Calculated properties

1. La$_{2}$BiRhO$_{6}$ (lanthanum bismuth rhodium oxide) [P2$_{1}$/c]: r2SCAN meta-GGA m$_{e}$* along a 0.45 m_0, electron effective mass along the b axis 0.67 m_0, conduction-band effective mass normal to the (001) plane 29 m_0
2. Y$_{2}$ScAs$_{2}$ (yttrium scandium arsenide) [P4/mbm]: r2SCAN meta-GGA mean Sc spin moment together with the spin it induces in its surroundings 0.75 μB